{"formula": "Mn2NiZn3", "sg": "P4/mmm", "xc": "MACE-MPA-0 (machine-learned potential)", "V/N [A^3/atom]": 13.1}
{"formula": "Ti5Co2", "sg": "C2/c", "xc": "DFT-PBEsol", "lowest q = 0 optical phonon frequency ν_opt (minus sign if imaginary) [1/cm]": 47.93}
{"formula": "VCu3", "sg": "Pm-3m", "xc": "DFT-HSE06", "remark": "doubtful", "Voigt–Reuss–Hill shear modulus [GPa]": 45.48, "modulus of elasticity (Hill average) [GPa]": 120.3, "second-order elastic constant C11 [GPa]": 152.1, "second-order elastic constant C12 [GPa]": 93.50, "second-order elastic constant C44 [GPa]": 61.07, "VRH Poisson's ratio": 0.323}
{"formula": "V4Pd5Pt3", "sg": "C2", "case": "(001) biaxial strain, ε = +1.5%", "xc": "PET-OMat-S (machine-learned potential)", "energy relative to the unstrained structure [meV/atom]": 5.027, "⟨σ_∥⟩ (tension positive) [GPa]": 3.629}
{"formula": "Sn4SeS3Te4", "sg": "Cm", "case": "shear strain of +1.2% between the [010] and [100] directions", "xc": "rev-vdW-DF2", "calculated band gap [eV]": 0.00}
{"formula": "Mn4WIn3", "sg": "P4/mmm", "xc": "DFT-r2SCAN", "remark": "doubtful: it includes the strain energy of another functional's geometry", "formation energy [eV per atom]": 0.16}
{"formula": "C7H8N4Te", "sg": "P21", "case": "-3% (010) biaxial strain, out-of-plane dimension fixed", "xc": "HISS", "calculated band gap [eV]": 2.61}
{"formula": "Mg2Sc3MnS8", "sg": "R-3m", "case": "at a pressure of 2 GPa", "xc": "rMS-RPBEl", "DOS within ~0.4 eV of E_F [states/eV per atom]": 0.140, "spin polarization around the Fermi energy [%]": 99.68, "largest local spin magnetic moment μ_spin [μB]": 3.753}